Simulation summary

* TaNbPt₂ (space group Cmmm): PBEsol with spin–orbit coupling Tc (μ* = 0.10) 0.23 K, Tc (μ* = 0.16) 0.00 K
* GeP2S6 (space group R3), at 300 K: r2SCAN+rVV10 phonon thermal conductivity along the a axis 8.4 W/(m·K), LTC along the b-axis 8.4 W/(m·K), LTC along the c-axis 1.9 W/(m·K)